crystal  space group  system  functional  remark  result
K2PdC2  P-3m1  on the lattice of Rb2PdC2  DFT-r2SCAN  -  elastic stiffness coefficient c33 230.7 GPa; elastic stiffness coefficient c44 3.92 GPa; Hill-averaged Poisson ratio 0.283
Pt3Zn7  Im-3m  -  PET-OMAD-S (machine-learned potential)  -  ΔE_f -0.25 eV per atom
CoNi5Al6  P2/m  -0.8% biaxial strain in the (001) plane  DFT-PBE  -  average DOS within approximately ±0.4 eV of the Fermi level 0.498 states/eV per atom; spin polarisation of the electronic states near the Fermi level -0.95 %; highest spin moment of any atom 0.279 μ_B; strain-induced change in total energy 1.071 meV per atom; mean in-plane stress σ_∥ (positive = tensile) -1.597 GPa
TlAlPAs  Pmm2  -  PBEsol+D3  doubtful: the gap is so narrow that the bands may be inverted  conduction-band effective mass 0.04 mₑ
PbSi5C6  P3m1  -  GW (G0W0 from PBEsol)  -  theoretical band gap 0.88 eV
Ga2TeSe  P-6m2  +1.6% uniaxial strain along [1-100], other dimensions held  PBE+D3(BJ)  -  average nearest-neighbour interatomic distance 2.518 Å; shortest bond length from Te to its first coordination sphere 2.647 Å; maximum distance from Te to its first-shell neighbors 2.653 Å
zinc-blende GaAs  F-43m  +2% uniaxial strain along [110]  PBE+D3(BJ)  -  strain-induced change in total energy 2.997 meV per atom; uniaxial tensile stress (negative in compression) 2.085 GPa
CoPt3GeSi3  Pm  -  DFT-PBE  -  ΔE_f -0.59 eV per atom